DFT results

When the reaction O-H* + ZrCl4 → O-ZrCl3* + HCl at a full inhibitor layer of (dimethylamino)trimethylsilane (bound by SiMe3(NMe2) + H* → SiC3H9* + C2H7N; 2.5 per nm²), less one molecule per cell, on amorphous HfO2 with 6.7 OH/nm² (in-plane cell area 1.19 nm²) is calculated with HSE06-D3(BJ)//r2SCAN+rVV10 (remark: not checked against measurements; one patch of a glass that a learned potential made), the transition-state energy (relative to the separated reactants) is -1.65 eV, the activation barrier (from the adsorbed state) is 0.82 eV, the shift of the transition-state energy by the inhibitor (inhibited less uninhibited surface, each at its best site) is 0.22 eV, the reaction energy (from the separated reactants to the adsorbed products) is -1.96 eV and the reaction energy (from the separated reactants to the separated products) is -1.64 eV.

We ran transition-state theory on optB88-vdW//r2SCAN+rVV10 on the reaction Mn(iPr-amd)2 → Mn(iPr-amd)* + iPr-amd* (Mn(iPr-amd)2 = bis(N,N'-diisopropylacetamidinato)manganese) at a full inhibitor layer of aniline (bound by aniline → C6H6N* + ½ H2; 4.5 per nm²), less one molecule per cell, on TiN (100), bare (10 Pa gas pressure, 1.78 nm² cell) (remark: not checked against measurements; a surface atom is drawn up, over an unknown barrier; from a constrained structure, not a true saddle; the top may be a constrained point on the way into the layer; with estimated vibrations) and found that its log10 of the rate constant of the reaction from the adsorbed state in s⁻¹ (250 °C) is -33.8.

We ran r2SCAN+rVV10 on the reaction [C4H12NSi]* + Mo(MeCp)(CO)2(NO) → [C4H12NSi]Mo(MeCp)(CO)(NO)* + CO (Mo(MeCp)(CO)2(NO) = dicarbonyl(methylcyclopentadienyl)(nitrosyl)molybdenum) at a full inhibitor layer of bis(dimethylamino)dimethylsilane (bound by SiMe2(NMe2)2 + H* → SiC4H12N* + C2H7N; 2.1 per nm²) on amorphous SiO2 with 4.1 OH/nm² (in-plane cell area 1.45 nm²) (remark: an unconfirmed saddle; one patch of a glass that a learned potential made; the slab has a lower form) and found that its reacting Mo-N distance at the transition state is 2.68 Å and its reacting Mo-C distance at the transition state is 2.42 Å.